Calculated properties

Crystal; Space group; System; Method; Surface energy [J/m2]
Y2Sb; P4/nmm; (100) slab, thickness t = 11.0 Å; PET-MAD-S 1.6 (machine-learned potential); 1.02